First-principles data

| crystal | symmetry | system | method | result |
|---|---|---|---|---|
| IrCo6Pt | No. 187 | - | LDA | orbital moment of the most magnetic element 0.079 μB; Poisson's ratio (Hill average) 0.291; longitudinal speed of sound in a polycrystal 5.577 km/s; transverse speed of sound in a polycrystal 3.025 km/s; elastic Debye temperature 450.3 K |
| VMnIrCo | No. 47 | - | LDA | orbital moment of the most magnetic element 0.012 μB; Poisson's ratio (Hill average) 0.271; longitudinal speed of sound in a polycrystal 6.298 km/s; transverse speed of sound in a polycrystal 3.531 km/s; elastic Debye temperature 517.8 K |
| VFeCoGa | No. 216 | +1.6% uniaxial strain along [001] | GGA-PBEsol | orbital moment of the most magnetic element 0.003 μB; energy relative to the unstrained cell 0.630 meV/atom; uniaxial stress, positive in tension 1.087 GPa |
| L10 CoPt | P4/mmm | +3% biaxial strain in the (001) plane | LDA | orbital moment of the most magnetic element 0.093 μB; energy relative to the unstrained cell 25.74 meV/atom; mean in-plane stress, positive in tension 9.618 GPa |
| CoPdNi | Imm2 | +1.6% biaxial strain in the (001) plane, other dimensions held | GGA-PBEsol | orbital moment of the most magnetic element 0.088 μB; energy relative to the unstrained cell 8.894 meV/atom; mean in-plane stress, positive in tension 7.312 GPa |
| CoNi | No. 129 | - | GGA-PBEsol | orbital moment of the most magnetic element 0.070 μB |
| NbCo3 | No. 139 | at 1.5 GPa | GGA-PBEsol | orbital moment of the most magnetic element 0.034 μB |
| CoPd | No. 166 | at 3 GPa | GGA-PBEsol | orbital moment of the most magnetic element 0.099 μB |